Task: estimate the PBEsol result for the band of the antisymmetric C-H stretch of CH3 bonded to N (the 2nd highest in wavenumber of 3 such; 2 modes per cell) at the reacting site before the step O-H* + (O)2Hf(NEtMe)2* → (O)3Hf(NEtMe)* + HNEtMe (earlier: Hf(NEtMe)4 binds at O-H and loses NEtMe as HNEtMe, then the grafted group loses NEtMe as HNEtMe to another O-H) on SiO2 (amorphous, surface OH: 4.1 nm⁻²) (simulation cell of 1.5 nm²) (remark: not checked against measurements; one small patch, and a learned potential made the glass; rough, from few k-points).
Answer: per-cell infrared absorption intensity summed over x and y in the surface plane 30 km/mol

Task: estimate the rev-vdW-DF2 result for the band of the scissor of NH2 bonded to Si (5 modes per cell) at the reacting site before the step Ru(dmbd)(CO)3 → Ru(dmbd)(CO)2* + CO (dmbd = 2,3-dimethylbutadiene) on β-Si3N4(0001) functionalized with NH2 at 6.0/nm² and NH at 6.0/nm² (simulation cell of 1.5 nm²) (remark: not checked against measurements).
Answer: absolute IR intensity A per cell (E-field perpendicular to the surface) 150 km/mol

Q: What does r2SCAN+rVV10 give for the band of the twist of CH2 bonded to C and three Mo (mixed with the antisymmetric deformation of CH3 bonded to C; rock of CH3 bonded to C; one mode per cell) at the reacting site after the step ZnEt2 → ZnEt* + Et* on bare Mo(110) (1.1 nm² cell) (remark: not checked against measurements; the product may have lower forms)?
A: The absolute IR intensity A per cell (E-field perpendicular to the surface) is 0.0 km/mol.

Task: estimate the PBEsol result for the band of the Si-H stretch of SiH2 bonded to Cl and Ge (2 modes per cell) at the reacting site after the step SiH3Cl(g) → SiH2Cl* + H* (at the two atoms of one dimer (bare Si and bare Ge)) on silicon (001) (clean, 2x1 reconstruction) (simulation cell of 2.4 nm²) (remark: not checked against measurements; the product may have lower forms).
Answer: absolute IR intensity A per cell (E-field perpendicular to the surface) 23 km/mol

Q: What does rev-vdW-DF2 give for the band of the antisymmetric Mo-O stretch of O bonded to Mo (mixed with the bend of NH bonded to three Al; one mode per cell) at the reacting site after the step O-H* + MoO2Cl2 → O-MoO2Cl* + HCl on AlN(10-10), with one OH on each top Al and one H on each top N (0.9 nm² cell) (remark: not checked against measurements; the product may have lower forms)?
A: The absolute IR intensity A per cell (E-field perpendicular to the surface) is 68 km/mol.

Task: estimate the PBEsol result for the band of the bend of OH bonded to two Hf (the 4th highest in wavenumber of 4 such; one mode per cell) at the reacting site after the step O-H* + SiCl4 → O-SiCl3* + HCl on hydroxylated monoclinic HfO2(-111), with 2.3 terminal OH and 2.3 bridging OH per nm² (1.3 nm² cell) (remark: not checked against measurements; the product may have lower forms).
Answer: absolute IR intensity A per cell (E-field perpendicular to the surface) 1.1 km/mol

Task: estimate the rev-vdW-DF2 result for the band of the rock of CH3 bonded to Al and Ru (the higher in wavenumber of 2 such; one mode per cell) at the reacting site after the step AlMe3 → AlMe2* + Me* on clean Ru(0001) (simulation cell of 1.0 nm²) (remark: not checked against measurements; the product may have lower forms).
Answer: absolute IR intensity A per cell (E-field perpendicular to the surface) 0.0 km/mol

Q: What does PBEsol give for the band of the Ge-H stretch of GeH bonded to three Ge (one mode per cell) at the reacting site before the step S-H* + MoO2Cl2 → S-MoO2Cl* + HCl on (2×1)-reconstructed Ge(100) surface with each dimer capped by one SH and one H and all SH on the same side of the row (simulation cell of 1.3 nm²) (remark: not checked against measurements; rough, from few k-points)?
A: The per-cell infrared absorption intensity summed over x and y in the surface plane is 73 km/mol.

Q: What does rev-vdW-DF2 give for the band of the twist of CH2 bonded to C and O (3 modes per cell) at the reacting site after the step O-H* + Si(OEt)4 → O-Si(OEt)3* + EtOH on InGaZnO4 (amorphous, surface OH: 6.9 nm⁻²) (simulation cell of 1.2 nm²) (remark: not checked against measurements; one small patch, and a learned potential made the glass; the product may have lower forms)?
A: The absolute IR intensity A per cell (E-field perpendicular to the surface) is 0.3 km/mol.

Q: What does r2SCAN+rVV10 give for the band of the rock of CH3 bonded to Si (the highest in wavenumber of 4 such; 3 modes per cell) at the reacting site after the step SiMe3Cl → SiMe3* + Cl* on clean α-Al2O3(0001) surface (simulation cell of 1.4 nm²) (remark: not checked against measurements; other bonds also changed, which the equation doesn't show; the product may have lower forms)?
A: The absolute IR intensity A per cell (E-field perpendicular to the surface) is 63 km/mol.

Q: What does rev-vdW-DF2 give for the band of the antisymmetric Hf-Cl stretch of Cl bonded to Hf and Rh (one mode per cell) at the reacting site after the step HfCl4 → HfCl3* + Cl* on bare Rh(111) (1.0 nm² cell) (remark: not checked against measurements; the product may have lower forms)?
A: The absolute IR intensity A per cell (E-field perpendicular to the surface) is 0.5 km/mol.

Task: estimate the rev-vdW-DF2 result for the band of the antisymmetric deformation of CH3 bonded to C (4 modes per cell) at the reacting site after the step Ru(dmbd)(CO)3 → Ru(dmbd)(CO)2* + CO* (dmbd = 2,3-dimethylbutadiene) on bare W(110) (1.1 nm² cell) (remark: not checked against measurements; the product may have lower forms).
Answer: absolute IR intensity A per cell (E-field perpendicular to the surface) 13 km/mol

Q: What does r2SCAN+rVV10 give for the band of the rock of CH3 bonded to Ir (2 modes per cell) at the reacting site after the step SiMe3* → SiMe2* + Me* (earlier: SiMe3(NMe2) dissociates at its bond to NMe2) on clean Ir(111) (simulation cell of 1.0 nm²) (remark: not checked against measurements; the product may have lower forms)?
A: The absolute IR intensity A per cell (E-field perpendicular to the surface) is 0.2 km/mol.

Task: estimate the rev-vdW-DF2 result for the band of the antisymmetric deformation of CH3 bonded to N (3 modes per cell) at the reacting site after the step SiMe3(NMe2) → SiMe3* + NMe2* on GaAs(110) (bare) (simulation cell of 1.4 nm²) (remark: not checked against measurements; the product may have lower forms).
Answer: absolute IR intensity A per cell (E-field perpendicular to the surface) 2.0 km/mol

Q: What does rev-vdW-DF2 give for the band of the Hf-Cl stretch of Cl bonded to Hf (one mode per cell) at the reacting site before the step HfCl3* → HfCl2* + Cl* (earlier: HfCl4 dissociates at its bond to Cl) on adsorbate-free (-111) face of monoclinic-phase ZrO2 (simulation cell of 1.3 nm²) (remark: not checked against measurements)?
A: The absolute IR intensity A per cell (E-field perpendicular to the surface) is 24 km/mol.

Q: What does r2SCAN+rVV10 give for the band of the umbrella of CH3 bonded to Si (3 modes per cell) at the reacting site after the step SiMe3(NMe2) → SiMe3* + NMe2* on bare Au(111) (1.2 nm² cell) (remark: not checked against measurements; the real surface's full reconstruction is left out; the product may have lower forms)?
A: The absolute IR intensity A per cell (E-field perpendicular to the surface) is 1.2 km/mol.